First-principles data

We ran rSCAN on ordered Cs0.25K0.75F (space group No. 221) (remark: doubtful) and found that its hole effective mass m_h* harmonically averaged over directions is 1.365 m0.